Calculated properties

| formula | space group | expt. | theory | result |
|---|---|---|---|---|
| CuAu2NbS4 | P-42m | - | r²SCAN | atomic volume 24 Å³ per atom |
| LiAgBi | P-6m2 | - | GGA-PBEsol | magnetic moment per atom 0.0 μB/atom |
| antifluorite Li2Se | Fm-3m | formation enthalpy = -401.8 kJ/mol | HSE | E_f -1.4 eV atom⁻¹ |
| scandium oxybromide | Pmmn | - | an optimally tuned hybrid with spin-orbit coupling | calculated bandgap energy 6.6 eV |